First-principles data

At the ωB97M-V//ωB97X-D3(BJ) level, gaseous IrOI2⁺ (cation of: diiodooxoiridium) (remark: a ground state's spin is unsure) shows a ground-state spin multiplicity of 1.

At the ωB97M-V//ωB97X-D3(BJ) level, gaseous MoCl(OMe)⁺ (cation of: chloro(methoxo)molybdenum) shows a ground-state spin multiplicity of 4.